Computed values

Cmcm CrB(010) on P-3m1 Pr2O2S(0001), fit 3 by r2SCAN+rVV10 (remark: this method failed a lab check: work of separation) -> interface separation energy 1.98 J m-2
NbGe2(10-10) covered by In(110), coincidence cell 2 by r2SCAN+rVV10 -> interface separation energy 1.80 J m-2, minimum atom–atom distance between film and substrate 2.86 Å, Φ(In) − Φ(NbGe2) 0.266 eV
rhombohedral Al2O3(0001) covered by Sb2Te3(0001) by r2SCAN+rVV10 -> interface separation energy 0.424 J m-2, minimum atom–atom distance between film and substrate 3.00 Å, interface dipole barrier -0.717 eV
Ta2Te3(20-1) covered by Al(100) by r2SCAN+rVV10 -> interface separation energy 0.501 J m-2, minimum atom–atom distance between film and substrate 2.79 Å, Φ(Al) − Φ(Ta2Te3) -0.607 eV
SrF2(111) covered by InN(0001)A by r2SCAN+rVV10 -> interface separation energy 0.762 J m-2, minimum atom–atom distance between film and substrate 2.19 Å, interface dipole barrier 0.935 eV
P-6m2 InSe(0001) on P42/nmc HfO2(101) by r2SCAN+rVV10 -> interface separation energy 0.291 J m-2, minimum atom–atom distance between film and substrate 3.11 Å, interface dipole barrier -0.162 eV
ZnF2(110) covered by MoP2(010) by r2SCAN+rVV10 (remark: this method failed a lab check: work of separation) -> interface separation energy 0.833 J m-2
AlInAs2(112) [zincblende (110)] covered by WC(10-10) by r2SCAN+rVV10 (remark: this method failed a lab check: work of separation) -> interface separation energy 1.79 J m-2
Fm-3m Mg2Ge(111) on Fm-3m BaF2(111) by r2SCAN+rVV10 -> interface separation energy 1.14 J m-2, minimum atom–atom distance between film and substrate 1.99 Å, interface dipole barrier 1.55 eV
tetragonal GeO2(100) covered by RbTmO2(0001), coincidence cell 2 by r2SCAN+rVV10 -> interface separation energy 0.512 J m-2, minimum atom–atom distance between film and substrate 3.02 Å, interface dipole barrier -4.24 eV
hexagonal MoTe2(0001) covered by RuSb2(110) by r2SCAN+rVV10 -> interface separation energy 0.290 J m-2, minimum atom–atom distance between film and substrate 3.41 Å, interface dipole barrier 0.0682 eV
Ca4As2O(001) covered by BaSnO3(100) by r2SCAN+rVV10 -> interface separation energy 1.72 J m-2, minimum atom–atom distance between film and substrate 2.34 Å, interface dipole barrier -0.108 eV
PtAs2(100) covered by cubic GeTe(100) by r2SCAN+rVV10 -> interface separation energy 1.51 J m-2, minimum atom–atom distance between film and substrate 2.56 Å, interface dipole barrier -0.435 eV
Im-3m Nb(100) on I4/mmm Ca4As2O(001) by r2SCAN+rVV10 (remark: this method failed a lab check: work of separation) -> interface separation energy 1.39 J m-2
MgTe2(110) covered by Ga2AsP(100) [zincblende (110)] by r2SCAN+rVV10 -> interface separation energy 0.758 J m-2, minimum atom–atom distance between film and substrate 2.48 Å, interface dipole barrier 0.667 eV
LiGa(111) covered by V2AlC(0001) by r2SCAN+rVV10 -> interface separation energy 2.38 J m-2, minimum atom–atom distance between film and substrate 2.46 Å, Φ(V2AlC) − Φ(LiGa) 1.75 eV